Relaxed structures from a DFT study of P on C's site at the Si core of the basal 90° Shockley partial in SiC (P63mc)

They can include metastable forms and reference structures, such as a clean host or a free molecule. Learned potentials proposed many of the starting structures, and made any amorphous part.

The defect in the dipole's cell (C447PSi448, net moment 1 μB), relaxed in r2SCAN:
896
Lattice="19.5304 -20.1947 -1.4829 17.7455 20.1947 1.5496 0 0 12.3107" pbc="T T T"
C 7.015 -2.981 -0.084
Si 5.339 -2.254 -0.103
C 19.115 -17.968 -0.026
Si 20.91 -17.344 -0.03
C 15.694 -15.422 -0.006
C 20.989 -15.45 -0.007
Si 17.467 -14.8 -0.003
Si 22.78 -14.827 -0.002
C 17.501 -12.906 0.016
C 22.816 -12.921 0.024
Si 15.737 -12.275 0.018
Si 21.042 -12.286 0.022
Si 26.389 -12.316 0.046
C 10.428 -10.416 0.025
C 15.735 -10.396 0.035
C 21.051 -10.39 0.04
Si 13.961 -9.78 0.035
Si 19.27 -9.76 0.041
Si 24.618 -9.748 0.048
C 8.647 -7.953 0.005
Si 10.419 -7.359 0.038
C 31.823 -5.321 0.035
Si 6.937 -4.854 -0.033
Si 28.187 -4.574 0.048
C 33.772 -2.815 0.009
Si 32.023 -2.143 0.014
C 26.399 -10.398 0.052
C 13.938 -7.901 0.052
C 19.246 -7.864 0.059
C 24.615 -7.828 0.06
C 29.981 -7.837 0.06
Si 15.692 -7.259 0.06
Si 21.016 -7.231 0.064
Si 26.399 -7.176 0.062
C 10.411 -5.509 0.061
C 15.639 -5.376 0.083
C 20.958 -5.34 0.082
C 26.384 -5.246 0.072
Si 12.136 -4.82 0.083
Si 17.385 -4.727 0.087
Si 22.724 -4.692 0.089
C 12.081 -2.935 0.13
C 17.267 -2.835 0.109
C 22.588 -2.8 0.122
C 28.193 -2.595 0.052
Si 15.473 -2.218 0.121
Si 20.767 -2.184 0.113
Si 26.206 -2.051 0.118
C 15.245 -0.333 0.147
C 20.551 -0.302 0.125
Si 18.752 0.325 0.12
Si 10.319 -2.409 0.155
C 25.818 -0.213 0.228
Si 13.421 0.278 0.195
Si 24.029 0.372 0.154
C 9.896 -0.574 0.451
C 8.31 -0.559 1.101
C 4.445 -2.876 1.448
Si 7.892 -2.392 1.442
C 2.941 -0.318 1.415
C 29.662 -0.188 1.375
Si 4.766 0.293 1.366
C 4.943 2.184 1.431
Si 6.781 2.767 1.438
Si 18.254 -17.331 1.515
C 23.661 -15.47 1.533
C 18.334 -15.439 1.532
Si 14.835 -14.775 1.536
Si 20.114 -14.811 1.535
Si 7.767 -7.352 1.538
C 7.78 -5.496 1.521
C 31.021 -2.757 1.546
Si 2.724 -2.213 1.453
Si 34.697 -2.183 1.54
C 34.905 -0.29 1.51
Si 36.702 0.336 1.512
Si 31.437 0.39 1.466
C 31.597 2.279 1.516
Si 33.369 2.885 1.525
Si 28.164 3.026 1.536
C 6.822 4.676 1.494
C 28.178 4.874 1.55
Si 29.948 5.452 1.548
Si 10.434 10.429 1.547
C 15.804 12.309 1.531
C 21.102 12.283 1.534
Si 17.589 12.931 1.528
Si 22.873 12.886 1.535
Si 12.25 12.97 1.533
C 17.652 14.824 1.508
C 22.911 14.763 1.511
Si 14.115 15.483 1.51
Si 19.443 15.452 1.502
C 19.566 17.349 1.472
Si 17.826 17.997 1.476
C 14.858 -12.893 1.554
C 20.153 -12.912 1.557
C 25.489 -12.945 1.577
Si 13.091 -12.272 1.556
Si 18.384 -12.282 1.558
Si 23.713 -12.294 1.567
C 13.087 -10.406 1.57
C 18.388 -10.393 1.576
C 23.725 -10.387 1.582
Si 11.312 -9.808 1.567
Si 16.611 -9.765 1.578
Si 21.941 -9.753 1.582
Si 27.292 -9.747 1.593
C 11.3 -7.946 1.577
C 16.585 -7.875 1.596
C 21.926 -7.849 1.599
C 27.298 -7.815 1.598
Si 13.051 -7.299 1.593
Si 18.347 -7.243 1.601
Si 23.704 -7.207 1.603
Si 29.084 -7.172 1.592
C 13.015 -5.425 1.618
C 18.287 -5.356 1.621
C 23.662 -5.307 1.619
C 29.101 -5.236 1.581
Si 9.542 -4.919 1.601
Si 14.747 -4.753 1.627
Si 20.044 -4.713 1.625
Si 30.936 -4.658 1.571
Si 25.442 -4.637 1.623
C 19.916 -2.821 1.648
Si 18.111 -2.2 1.649
Si 29.225 -2.036 1.551
C 10.508 2.085 1.647
C 15.931 2.203 1.645
C 21.241 2.232 1.633
C 26.429 2.391 1.623
Si 12.301 2.769 1.645
Si 17.693 2.839 1.633
Si 22.983 2.876 1.629
C 12.236 4.672 1.602
C 17.61 4.727 1.606
C 22.917 4.761 1.602
Si 8.628 5.286 1.561
Si 14.019 5.331 1.601
Si 19.376 5.366 1.601
Si 24.663 5.428 1.591
C 8.637 7.219 1.555
C 13.992 7.239 1.577
C 19.338 7.259 1.58
C 24.642 7.299 1.576
C 29.954 7.322 1.564
Si 12.206 7.862 1.569
Si 17.558 7.88 1.576
Si 22.869 7.893 1.577
Si 28.178 7.92 1.566
C 12.21 9.775 1.551
C 17.551 9.771 1.556
C 22.856 9.766 1.561
Si 15.779 10.407 1.551
Si 21.09 10.396 1.555
Si 26.397 10.378 1.566
C 9.558 -3.088 1.665
C 14.645 -2.86 1.657
C 25.345 -2.741 1.65
Si 12.863 -2.261 1.679
Si 23.473 -2.148 1.652
C 17.904 -0.316 1.661
C 23.201 -0.275 1.687
Si 16.095 0.309 1.677
Si 21.404 0.34 1.662
C 12.571 -0.378 1.761
Si 26.637 0.538 1.81
Si 10.702 0.185 1.891
Si 7.495 0.206 2.748
C 5.625 -0.36 2.877
Si 28.832 0.552 2.865
Si 20.909 -17.344 3.047
Si 6.937 -4.854 3.045
C 7.015 -2.981 2.994
Si 5.339 -2.254 2.975
C 32.264 -0.26 3.014
Si 2.085 0.322 2.964
Si 34.056 0.352 3.043
C 7.687 2.105 2.968
C 2.249 2.214 2.986
Si 4.062 2.827 2.978
Si 5.933 5.332 3.035
C 20.295 14.807 3.046
Si 22.075 15.421 3.041
Si 16.79 15.465 3.044
C 16.916 17.362 3.022
C 19.114 -17.968 3.05
C 15.693 -15.422 3.071
C 20.989 -15.45 3.07
Si 17.466 -14.8 3.074
Si 22.78 -14.826 3.075
C 17.501 -12.907 3.094
C 22.816 -12.92 3.1
Si 15.736 -12.275 3.095
Si 21.042 -12.285 3.099
Si 26.39 -12.314 3.123
C 10.428 -10.417 3.103
C 15.735 -10.396 3.112
C 21.052 -10.389 3.117
C 26.399 -10.394 3.128
Si 13.961 -9.78 3.113
Si 19.271 -9.759 3.118
Si 24.619 -9.745 3.125
C 8.647 -7.953 3.083
C 13.938 -7.901 3.129
C 19.247 -7.863 3.136
C 24.616 -7.827 3.138
C 29.977 -7.826 3.13
Si 10.419 -7.359 3.115
Si 15.692 -7.259 3.138
Si 21.018 -7.229 3.14
Si 26.399 -7.173 3.14
C 10.411 -5.509 3.139
C 31.822 -5.318 3.11
Si 28.184 -4.57 3.117
C 33.757 -2.812 3.079
C 28.175 -2.597 3.088
Si 31.991 -2.144 3.07
C 34.216 2.242 3.061
C 29.01 2.403 3.056
Si 9.544 2.692 3.138
Si 30.769 2.945 3.059
C 9.528 4.626 3.118
C 14.932 4.711 3.145
C 20.271 4.739 3.143
C 25.544 4.83 3.131
C 30.815 4.819 3.082
Si 11.32 5.296 3.132
Si 16.707 5.354 3.14
Si 22.028 5.381 3.138
Si 27.298 5.468 3.096
C 11.311 7.22 3.11
C 16.67 7.252 3.118
C 21.994 7.268 3.118
C 27.293 7.328 3.104
Si 9.531 7.863 3.095
Si 14.885 7.872 3.113
Si 20.22 7.883 3.115
Si 25.518 7.911 3.112
C 9.537 9.786 3.084
C 14.884 9.772 3.093
C 20.208 9.767 3.097
C 25.51 9.772 3.105
Si 13.108 10.414 3.088
Si 18.44 10.403 3.091
Si 23.738 10.385 3.097
C 13.132 12.326 3.073
C 18.461 12.299 3.07
C 23.74 12.258 3.079
Si 14.927 12.943 3.068
Si 20.238 12.917 3.068
C 14.986 14.838 3.051
C 15.638 -5.376 3.161
C 20.962 -5.338 3.159
C 26.385 -5.251 3.151
Si 12.136 -4.82 3.161
Si 17.384 -4.727 3.164
Si 22.731 -4.689 3.163
C 12.081 -2.935 3.208
C 17.264 -2.836 3.185
C 22.609 -2.797 3.185
Si 10.319 -2.409 3.233
Si 15.471 -2.219 3.198
Si 20.778 -2.184 3.184
Si 26.215 -2.06 3.191
C 15.244 -0.334 3.224
C 20.558 -0.302 3.197
Si 18.755 0.324 3.195
Si 24.034 0.37 3.236
C 13.24 2.171 3.196
C 18.597 2.217 3.174
C 23.86 2.261 3.173
Si 15.014 2.818 3.179
Si 20.35 2.853 3.168
Si 25.568 2.965 3.16
C 25.824 -0.216 3.317
Si 13.42 0.278 3.273
C 9.896 -0.574 3.529
C 8.31 -0.559 4.178
C 29.64 -0.183 4.44
Si 4.766 0.293 4.444
C 4.445 -2.876 4.527
Si 7.892 -2.393 4.519
Si 2.724 -2.213 4.531
C 2.941 -0.318 4.493
Si 31.426 0.391 4.536
C 4.944 2.184 4.509
Si 6.781 2.767 4.516
C 19.569 17.348 4.55
C 18.024 19.892 4.531
Si 18.254 -17.33 4.591
C 23.661 -15.47 4.61
C 18.334 -15.439 4.61
Si 14.835 -14.774 4.613
Si 20.114 -14.811 4.612
C 14.858 -12.892 4.631
C 20.153 -12.912 4.634
Si 13.091 -12.273 4.634
Si 18.384 -12.282 4.635
Si 23.713 -12.294 4.644
C 13.087 -10.406 4.648
Si 11.312 -9.808 4.645
Si 7.767 -7.352 4.616
C 7.78 -5.496 4.599
Si 30.935 -4.657 4.644
C 31.017 -2.755 4.616
Si 34.696 -2.183 4.608
Si 29.22 -2.035 4.567
C 34.902 -0.29 4.583
Si 36.7 0.336 4.587
C 31.594 2.279 4.592
Si 33.367 2.885 4.601
Si 28.163 3.025 4.61
C 6.822 4.676 4.572
C 28.177 4.873 4.625
Si 8.628 5.286 4.638
Si 29.948 5.452 4.625
C 8.636 7.219 4.632
C 29.954 7.321 4.641
Si 12.205 7.863 4.646
Si 28.178 7.919 4.644
C 12.208 9.777 4.628
C 17.552 9.771 4.634
C 22.857 9.766 4.639
Si 10.432 10.436 4.621
Si 15.779 10.406 4.628
Si 21.09 10.396 4.632
Si 26.397 10.378 4.643
C 15.805 12.308 4.609
C 21.102 12.283 4.612
Si 17.59 12.93 4.606
Si 22.873 12.886 4.613
Si 12.248 12.974 4.608
C 17.653 14.823 4.586
C 22.911 14.763 4.589
Si 14.111 15.486 4.585
Si 19.444 15.451 4.58
Si 17.83 17.997 4.553
C 25.489 -12.945 4.654
C 18.388 -10.393 4.653
C 23.725 -10.387 4.659
Si 16.611 -9.765 4.655
Si 21.941 -9.753 4.66
Si 27.292 -9.747 4.67
C 11.3 -7.946 4.655
C 16.585 -7.875 4.673
C 21.926 -7.849 4.676
C 27.297 -7.815 4.676
Si 13.051 -7.299 4.67
Si 18.347 -7.243 4.678
Si 23.704 -7.207 4.68
Si 29.084 -7.172 4.665
C 13.015 -5.425 4.696
C 18.287 -5.356 4.698
C 23.661 -5.308 4.697
C 29.1 -5.236 4.656
Si 9.542 -4.919 4.679
Si 14.747 -4.753 4.704
Si 20.044 -4.713 4.7
Si 25.441 -4.639 4.698
C 9.558 -3.088 4.743
C 14.645 -2.86 4.735
C 19.916 -2.821 4.717
C 25.342 -2.743 4.727
Si 18.111 -2.2 4.723
Si 23.47 -2.149 4.725
C 17.904 -0.315 4.735
Si 21.399 0.34 4.737
C 10.508 2.085 4.725
C 15.931 2.203 4.722
C 21.24 2.232 4.71
C 26.427 2.39 4.702
Si 12.301 2.769 4.723
Si 17.693 2.838 4.709
Si 22.981 2.877 4.707
C 12.235 4.672 4.68
C 17.61 4.727 4.683
C 22.917 4.762 4.68
Si 14.019 5.331 4.678
Si 19.376 5.366 4.678
Si 24.663 5.428 4.669
C 13.992 7.24 4.655
C 19.338 7.259 4.657
C 24.642 7.299 4.654
Si 17.559 7.879 4.653
Si 22.869 7.893 4.654
Si 12.863 -2.261 4.757
C 12.571 -0.378 4.839
C 23.193 -0.276 4.762
Si 16.095 0.309 4.752
Si 26.618 0.538 4.904
Si 10.702 0.185 4.968
Si 7.495 0.206 5.825
Si 28.819 0.57 5.939
C 5.625 -0.36 5.954
Si 2.084 0.322 6.041
C 7.687 2.105 6.045
C 19.113 -17.968 6.127
Si 20.909 -17.344 6.124
C 15.696 -15.419 6.149
C 20.989 -15.45 6.147
Si 6.937 -4.854 6.123
C 7.015 -2.981 6.071
C 33.768 -2.813 6.149
C 28.189 -2.592 6.128
Si 5.339 -2.254 6.053
Si 32.018 -2.142 6.126
C 32.265 -0.257 6.084
Si 34.057 0.354 6.116
C 2.249 2.214 6.063
C 34.217 2.244 6.137
C 29.01 2.412 6.129
Si 4.061 2.827 6.056
Si 30.77 2.949 6.135
Si 5.932 5.332 6.112
C 13.132 12.327 6.148
C 18.461 12.299 6.149
Si 14.927 12.943 6.144
Si 20.238 12.917 6.146
C 14.986 14.839 6.126
C 20.295 14.806 6.124
Si 22.075 15.421 6.119
Si 16.79 15.465 6.121
C 16.915 17.362 6.096
Si 17.468 -14.798 6.152
Si 22.78 -14.827 6.152
C 17.502 -12.905 6.171
C 22.816 -12.921 6.177
Si 15.737 -12.276 6.173
Si 21.042 -12.286 6.176
Si 26.389 -12.316 6.2
C 10.428 -10.417 6.181
C 15.735 -10.396 6.19
C 21.051 -10.39 6.194
C 26.399 -10.398 6.204
Si 13.961 -9.78 6.19
Si 19.27 -9.76 6.196
Si 24.618 -9.748 6.202
C 8.647 -7.953 6.161
C 13.939 -7.901 6.207
C 19.246 -7.864 6.213
C 24.615 -7.828 6.216
C 29.981 -7.838 6.199
Si 10.419 -7.359 6.193
Si 15.692 -7.259 6.215
Si 21.016 -7.231 6.217
Si 26.398 -7.176 6.218
C 10.411 -5.509 6.217
C 15.639 -5.376 6.238
C 20.958 -5.34 6.236
C 31.822 -5.319 6.184
C 26.383 -5.245 6.232
Si 12.136 -4.82 6.239
Si 17.385 -4.727 6.241
Si 22.724 -4.692 6.238
Si 28.186 -4.573 6.187
Si 9.545 2.692 6.216
Si 20.346 2.854 6.244
Si 25.567 2.964 6.241
C 9.528 4.626 6.195
C 14.933 4.71 6.223
C 20.27 4.74 6.22
C 25.543 4.829 6.21
C 30.815 4.821 6.159
Si 11.32 5.296 6.209
Si 16.707 5.354 6.218
Si 22.026 5.384 6.214
Si 27.3 5.462 6.176
C 11.311 7.22 6.187
C 16.67 7.252 6.195
C 21.993 7.269 6.195
C 27.294 7.324 6.182
Si 9.531 7.863 6.171
Si 14.885 7.872 6.19
Si 20.219 7.884 6.193
Si 25.519 7.91 6.19
C 9.537 9.786 6.159
C 14.884 9.772 6.17
C 20.208 9.768 6.174
C 25.511 9.771 6.183
Si 13.108 10.414 6.164
Si 18.44 10.403 6.169
Si 23.738 10.384 6.175
C 23.74 12.258 6.156
C 12.081 -2.935 6.286
C 17.267 -2.835 6.262
C 22.587 -2.8 6.251
Si 10.319 -2.409 6.31
Si 15.473 -2.218 6.275
Si 20.766 -2.184 6.255
Si 26.198 -2.054 6.264
C 15.245 -0.333 6.302
C 20.549 -0.302 6.27
Si 18.75 0.325 6.27
Si 24.015 0.372 6.313
C 13.241 2.171 6.274
C 18.594 2.217 6.251
C 23.857 2.263 6.252
Si 15.014 2.818 6.256
C 25.794 -0.219 6.394
Si 13.421 0.278 6.35
C 9.896 -0.574 6.607
C 8.31 -0.559 7.256
Si 29.357 -1.96 7.482
C 29.666 -0.137 7.503
Si 4.766 0.293 7.522
C 4.444 -2.876 7.604
Si 7.892 -2.392 7.597
Si 2.723 -2.213 7.608
C 2.94 -0.318 7.571
Si 31.445 0.412 7.611
C 4.943 2.184 7.586
Si 6.781 2.767 7.594
C 6.822 4.676 7.649
C 19.566 17.349 7.627
Si 17.825 17.997 7.63
C 18.021 19.893 7.607
Si 18.255 -17.33 7.669
C 23.661 -15.47 7.687
C 18.335 -15.438 7.688
Si 14.835 -14.776 7.691
Si 20.115 -14.811 7.69
C 14.858 -12.893 7.709
C 20.153 -12.912 7.711
C 25.489 -12.946 7.731
Si 13.091 -12.273 7.711
Si 18.384 -12.281 7.713
Si 23.712 -12.297 7.721
C 13.087 -10.406 7.725
C 18.388 -10.393 7.731
C 23.723 -10.392 7.735
Si 11.312 -9.808 7.722
Si 16.611 -9.765 7.733
Si 21.939 -9.756 7.737
Si 27.29 -9.755 7.746
C 11.3 -7.946 7.732
Si 7.767 -7.352 7.693
Si 13.051 -7.299 7.748
Si 29.089 -7.203 7.733
C 7.781 -5.496 7.676
C 29.106 -5.272 7.718
Si 30.94 -4.665 7.719
C 31.056 -2.759 7.674
Si 34.691 -2.181 7.688
C 34.898 -0.288 7.66
Si 36.699 0.336 7.664
C 31.601 2.29 7.669
Si 33.372 2.89 7.679
Si 28.166 3.01 7.694
C 28.178 4.863 7.707
Si 8.628 5.286 7.716
Si 24.661 5.428 7.747
Si 29.947 5.448 7.704
C 8.637 7.219 7.709
C 13.992 7.239 7.732
C 19.338 7.259 7.735
C 24.641 7.3 7.732
C 29.954 7.318 7.72
Si 12.206 7.862 7.724
Si 17.558 7.88 7.731
Si 22.868 7.893 7.731
Si 28.179 7.918 7.722
C 12.21 9.775 7.705
C 17.551 9.771 7.711
C 22.856 9.766 7.716
Si 10.434 10.429 7.695
Si 15.779 10.407 7.706
Si 21.09 10.396 7.71
Si 26.397 10.378 7.721
C 15.804 12.309 7.687
C 21.102 12.283 7.689
Si 17.589 12.931 7.684
Si 22.874 12.886 7.69
Si 12.249 12.971 7.683
C 17.652 14.824 7.664
C 22.911 14.762 7.667
Si 14.113 15.484 7.66
Si 19.443 15.452 7.658
C 16.584 -7.875 7.751
C 21.921 -7.852 7.753
C 27.295 -7.826 7.752
Si 18.347 -7.243 7.756
Si 23.697 -7.214 7.757
C 13.016 -5.425 7.774
C 18.287 -5.355 7.776
C 23.652 -5.314 7.774
Si 9.542 -4.919 7.757
Si 14.747 -4.753 7.782
Si 20.043 -4.713 7.779
Si 25.425 -4.65 7.774
C 9.558 -3.088 7.821
C 14.646 -2.86 7.813
C 19.918 -2.82 7.797
C 25.281 -2.747 7.785
Si 12.863 -2.261 7.834
Si 18.111 -2.2 7.802
Si 23.422 -2.148 7.788
C 17.904 -0.315 7.814
C 23.167 -0.273 7.836
Si 16.095 0.31 7.831
Si 21.383 0.343 7.811
C 10.508 2.085 7.802
C 15.93 2.203 7.8
C 21.233 2.234 7.787
C 26.429 2.381 7.78
Si 12.301 2.769 7.8
Si 17.693 2.839 7.787
Si 22.973 2.885 7.782
C 12.236 4.672 7.757
C 17.61 4.728 7.761
C 22.914 4.766 7.756
Si 14.019 5.331 7.756
Si 19.376 5.366 7.756
C 12.572 -0.378 7.917
Si 10.703 0.185 8.046
Si 26.609 0.523 7.967
Si 7.495 0.206 8.903
C 5.625 -0.36 9.032
C 7.015 -2.981 9.149
Si 5.338 -2.254 9.13
Si 2.083 0.322 9.118
Si 28.82 0.52 9.065
C 7.687 2.105 9.123
C 2.249 2.214 9.141
Si 4.061 2.827 9.133
C 19.114 -17.967 9.206
Si 20.909 -17.344 9.202
C 15.697 -15.418 9.227
C 20.989 -15.45 9.225
Si 17.468 -14.798 9.23
Si 22.78 -14.827 9.231
C 17.502 -12.905 9.249
C 8.648 -7.953 9.238
Si 6.937 -4.854 9.2
C 33.756 -2.809 9.234
P 28.126 -2.531 9.239
Si 31.999 -2.131 9.225
C 32.261 -0.25 9.166
Si 34.057 0.355 9.196
C 34.218 2.245 9.216
C 29.013 2.382 9.215
Si 30.77 2.94 9.217
C 30.814 4.815 9.238
Si 5.932 5.332 9.189
Si 9.532 7.862 9.249
C 9.538 9.785 9.237
C 14.884 9.772 9.248
Si 13.108 10.414 9.242
Si 18.44 10.403 9.247
C 13.13 12.328 9.226
C 18.46 12.299 9.226
C 23.74 12.258 9.234
Si 14.926 12.944 9.223
Si 20.238 12.918 9.224
C 14.984 14.841 9.205
C 20.294 14.807 9.201
Si 22.075 15.421 9.197
Si 16.789 15.466 9.199
C 16.911 17.363 9.175
C 22.816 -12.921 9.256
Si 15.737 -12.276 9.251
Si 21.042 -12.286 9.255
Si 26.389 -12.318 9.278
C 10.428 -10.417 9.258
C 15.735 -10.396 9.268
C 21.051 -10.391 9.272
C 26.397 -10.399 9.283
Si 13.961 -9.78 9.268
Si 19.27 -9.76 9.274
Si 24.612 -9.757 9.28
C 13.939 -7.901 9.285
C 19.245 -7.864 9.292
C 24.602 -7.844 9.294
C 29.978 -7.835 9.285
Si 10.419 -7.359 9.271
Si 15.692 -7.259 9.293
Si 21.015 -7.232 9.296
Si 26.38 -7.211 9.296
C 10.411 -5.509 9.294
C 15.639 -5.376 9.316
C 20.957 -5.34 9.314
C 26.354 -5.296 9.307
C 31.82 -5.314 9.264
Si 12.137 -4.82 9.316
Si 28.174 -4.783 9.275
Si 17.385 -4.727 9.319
Si 22.722 -4.692 9.319
C 17.267 -2.835 9.341
C 22.593 -2.798 9.342
Si 20.767 -2.182 9.34
C 18.594 2.217 9.33
C 23.842 2.279 9.327
Si 9.545 2.692 9.294
Si 15.014 2.818 9.335
Si 20.346 2.855 9.324
Si 25.564 2.963 9.316
C 9.528 4.626 9.273
C 14.933 4.71 9.301
C 20.27 4.74 9.299
C 25.542 4.828 9.286
Si 11.32 5.295 9.287
Si 16.707 5.354 9.296
Si 22.026 5.384 9.293
Si 27.299 5.462 9.252
C 11.311 7.219 9.265
C 16.67 7.253 9.273
C 21.993 7.269 9.274
C 27.293 7.324 9.259
Si 14.885 7.872 9.268
Si 20.219 7.884 9.271
Si 25.519 7.91 9.267
C 20.208 9.768 9.252
C 25.511 9.771 9.261
Si 23.738 10.384 9.253
C 12.082 -2.935 9.363
Si 10.319 -2.409 9.388
Si 15.473 -2.218 9.353
Si 25.927 -1.986 9.356
C 15.245 -0.333 9.38
C 20.549 -0.3 9.354
Si 13.421 0.278 9.428
Si 18.75 0.325 9.351
Si 23.973 0.4 9.386
C 13.241 2.171 9.352
C 25.732 -0.169 9.463
C 9.896 -0.575 9.684
C 8.31 -0.559 10.334
C 2.94 -0.318 10.648
C 29.7 -0.15 10.649
Si 4.766 0.293 10.599
Si 18.256 -17.329 10.748
C 4.444 -2.876 10.681
Si 7.892 -2.392 10.674
Si 2.723 -2.213 10.686
C 34.9 -0.288 10.739
Si 36.7 0.336 10.743
Si 31.462 0.409 10.712
C 4.943 2.184 10.664
Si 6.781 2.767 10.671
C 6.822 4.676 10.727
C 17.651 14.824 10.741
C 22.911 14.763 10.744
Si 14.112 15.488 10.74
Si 19.442 15.452 10.735
C 19.566 17.349 10.705
Si 17.825 17.997 10.708
C 18.02 19.893 10.684
C 23.661 -15.47 10.765
C 18.335 -15.438 10.766
Si 14.836 -14.774 10.769
Si 20.115 -14.811 10.768
C 14.859 -12.892 10.787
C 20.153 -12.912 10.79
C 25.489 -12.946 10.81
Si 13.091 -12.272 10.788
Si 18.384 -12.282 10.791
Si 23.713 -12.297 10.801
C 13.087 -10.406 10.803
C 18.388 -10.393 10.809
C 23.723 -10.392 10.817
Si 11.312 -9.808 10.8
Si 16.611 -9.765 10.81
Si 21.939 -9.756 10.816
Si 27.291 -9.755 10.828
C 11.3 -7.946 10.81
C 16.584 -7.875 10.829
C 21.922 -7.852 10.832
C 27.295 -7.827 10.833
Si 7.767 -7.352 10.771
Si 13.051 -7.299 10.825
Si 18.347 -7.243 10.834
Si 23.697 -7.213 10.836
Si 29.089 -7.203 10.835
C 7.78 -5.496 10.754
C 29.107 -5.272 10.83
Si 9.542 -4.919 10.834
Si 30.942 -4.667 10.807
C 31.063 -2.763 10.799
Si 34.692 -2.181 10.769
C 31.606 2.289 10.752
Si 33.374 2.891 10.759
Si 28.165 3.016 10.767
C 12.236 4.672 10.835
C 17.61 4.728 10.839
C 22.914 4.766 10.837
C 28.179 4.867 10.781
Si 8.628 5.286 10.793
Si 14.019 5.331 10.834
Si 19.376 5.366 10.834
Si 24.662 5.428 10.825
Si 29.948 5.45 10.781
C 8.637 7.218 10.787
C 13.992 7.239 10.81
C 19.338 7.259 10.813
C 24.641 7.299 10.809
C 29.954 7.32 10.797
Si 12.206 7.861 10.802
Si 17.558 7.88 10.809
Si 22.868 7.893 10.81
Si 28.179 7.919 10.799
C 12.209 9.775 10.783
C 17.551 9.771 10.789
C 22.856 9.766 10.794
Si 10.433 10.429 10.776
Si 15.779 10.407 10.784
Si 21.09 10.396 10.788
Si 26.397 10.378 10.799
C 15.803 12.309 10.764
C 21.101 12.283 10.767
Si 17.589 12.931 10.761
Si 22.873 12.886 10.768
Si 12.247 12.971 10.763
C 13.016 -5.425 10.851
C 18.287 -5.355 10.854
C 23.652 -5.314 10.852
Si 14.747 -4.753 10.86
Si 20.043 -4.713 10.858
Si 25.426 -4.649 10.859
C 9.558 -3.088 10.898
C 14.646 -2.86 10.89
C 19.918 -2.82 10.879
C 25.282 -2.747 10.911
Si 12.863 -2.261 10.912
Si 18.111 -2.2 10.881
Si 23.423 -2.147 10.902
Si 29.363 -1.963 10.948
C 17.904 -0.315 10.894
C 23.174 -0.272 10.924
Si 16.095 0.31 10.91
Si 21.387 0.343 10.899
C 10.508 2.085 10.88
C 15.93 2.203 10.878
C 21.235 2.234 10.868
C 26.429 2.388 10.854
Si 12.301 2.769 10.878
Si 17.693 2.839 10.866
Si 22.974 2.885 10.866
C 12.572 -0.378 10.994
Si 26.635 0.531 11.024
Si 10.703 0.185 11.124
Si 7.495 0.206 11.98
C 5.625 -0.36 12.109
Si 28.833 0.566 12.133
Si 2.084 0.322 12.196
C 7.687 2.105 12.201
C 2.249 2.214 12.219
Si 4.061 2.827 12.211
C 32.282 -0.259 12.255
Si 34.066 0.354 12.28
C 34.22 2.244 12.295
C 29.012 2.413 12.295
Si 30.773 2.949 12.295
C 30.817 4.821 12.316
Si 5.932 5.332 12.268
Si 27.3 5.464 12.328
C 11.311 7.219 12.342
C 27.294 7.326 12.336
Si 9.532 7.862 12.327
Si 14.885 7.872 12.346
Si 20.219 7.884 12.349
Si 25.519 7.91 12.345
C 9.538 9.785 12.317
C 14.884 9.772 12.326
C 20.208 9.768 12.33
C 25.511 9.772 12.338
Si 13.108 10.414 12.32
Si 18.44 10.403 12.324
Si 23.738 10.384 12.331
C 13.13 12.328 12.304
C 18.46 12.299 12.304
C 23.74 12.258 12.312
Si 14.926 12.944 12.3
Si 20.238 12.918 12.301
C 14.984 14.841 12.282
C 20.294 14.807 12.279
Si 22.075 15.421 12.275
Si 16.789 15.466 12.277
C 16.912 17.363 12.252
C 13.241 2.171 12.429
C 18.595 2.217 12.409
C 23.859 2.262 12.403
Si 9.544 2.692 12.371
Si 15.014 2.818 12.413
Si 20.347 2.854 12.403
Si 25.569 2.963 12.391
C 9.528 4.626 12.351
C 14.933 4.71 12.378
C 20.27 4.74 12.378
C 25.544 4.829 12.364
Si 11.32 5.295 12.365
Si 16.707 5.354 12.374
Si 22.027 5.384 12.373
C 16.67 7.253 12.351
C 21.994 7.269 12.352
C 18.021 19.893 13.763
